Calculated properties

Task: estimate the DD-RSH-CAM result for As$_\text{Mg}$ in Mg$_{2}$AsN$_{3}$ (space group Cmc2$_{1}$) (remark: further charges may be stable).
Answer: transition level above valence band (+3/+1) 1.91 eV, transition level below conduction band (+3/+1) 3.05 eV, transition level above valence band (+1/-1) 3.74 eV and transition level below conduction band (+1/-1) 1.21 eV